1. Mg₀.₉Zn₀.₁WO₄ in #13, configurationally random alloy: r2SCAN V/N 10.9 Å³ per atom